Simulation summary

Ag3ClI2 in Imm2; r2SCAN; cell volume per atom: 32 Å^3/atom
Ti2CrCoPt2Al2 in F222; PBEsol; ρ_calc: 9.924 g/cm³; avg. NN distance r_NN: 2.554 Å; a: 8.421 Å; lattice constant b: 8.509 Å; lattice parameter c: 12.16 Å
MnPt7 in I4/mmm, +2.25% uniaxial strain along [001], other dimensions held; PBEsol+DMFT; largest screened d-shell local moment in the paramagnetic phase: 4.191 μB; instantaneous d-shell moment (maximum over sites): 4.268 μB
LaLuGeN2O2 in P3m1; HSE06; electron band mass: 0.54 m0